Q: What does r2SCANh give for O6PtY2Zr in C2/m, monoclinic?
A: The net magnetization is 0.0 μB per atom.

Q: What does DFT (r2SCAN) give for La3Hf2N5 in I4/mmm?
A: The net magnetization is 0.0 μB per atom.